According to r2SCAN+SOC, Ti5Sn3 [P63/mcm] has an electronic density of states near the Fermi level (within about 0.4 eV) of 0.837 states/eV per atom.
According to PBEsol, Cl₃FH₂Na₆ [Cm, no. 8] has a G_VRH of 14.11 GPa, a VRH Young's modulus of 35.56 GPa, a highest zone-center phonon frequency of the computed cell of 733.4 cm⁻¹, a mixing enthalpy with respect to P3̄m1 Na₃HF₂ and P3̄m1 Na₃HCl₂ of 27.42 meV/atom, a Poisson's ratio (Voigt–Reuss–Hill average) of 0.260 and a longitudinal acoustic velocity (polycrystalline average) of 4.612 km/s.
At the HSE12 level, ordered Mg₀.₅Hg₀.₅Se [I4̄2d, no. 122] shows a calculated band gap of 1.92 eV.
According to r2SCAN+SOC, the (112̄0) face of Ag₃Cu₄ [R3̄m, no. 166] (5.5 Å film) (remark: doubtful: it includes the strain energy of another functional's geometry) has a specific surface energy of 1.24 J/m^2.
According to r2SCAN+rVV10, Cr substituting for S in GaS [R-3m] (12.5% Cr) has a total magnetic moment per cell of 4 μB and a highest spin moment of any atom of 3.875 μB.
At the r²SCAN level, the (100) face of CaPPt₃ [I4mm, no. 107] (8.0 Å film) shows an electronic density of states near the Fermi level (within about 0.2 eV) of 0.369 states/eV per atom.
According to HSE06, the (100) surface of La3PtTe2 [I4/mmm] (8.9 Å film) has an electronic density of states near the Fermi level (within about 0.2 eV) of 0.588 states/eV per atom.
At the r²SCAN level, the (11-20) surface of NiAg2Al5 [R3m] (4.3 Å film) (remark: doubtful: it includes the strain energy of another functional's geometry) shows a specific surface energy of 1.09 J/m^2.
At the MACE-MPA-0 (machine-learned potential) level, the (100) face of Co₂Ge₂Zr [I4/mmm, no. 139] (7.5 Å film) shows a specific surface energy of 1.92 J/m^2.
At the HSE06 level, the (100) face of GeIrMg [P4/nmm, no. 129] (10.2 Å film) shows a workfunction of 4.41 eV.
At the HSEsol level, the (100) face of Ga₅N₂P₃ [Imm2, no. 44] (3.6 Å film) shows a calculated band gap of 2.96 eV.
According to HSE06, Hf_Mo (site 2 of 3) in Mo₇Nb₉ [Pm3̄m, no. 221] (1 in 14) has a substitutional energy of 0.82 eV.
At the TPSS level, Ba₃NiO₉Ru₂ [P3̄m1, no. 164] (remark: not the ground state) shows a highest spin moment of any atom of 1.893 μB.
At the HSE06 level, Au₃Cu₂ [I4/mmm, no. 139] shows a calculated band gap of 0.00 eV.
According to EAM (force field), the (100) face of AgAuPd [C2, no. 5] (9.2 Å film) has a specific surface energy of 1.10 J/m^2.
At the HSE06@PBE level, N substituting for O in BaSrO2 [P-6m2] (1 in 18) shows a calculated maximum gap around the Fermi energy of 2.168 eV, a calculated electronic gap between occupied and empty levels of 2.168 eV, a total magnetic moment per cell of 1 μB and a highest spin moment of any atom of 0.263 μB.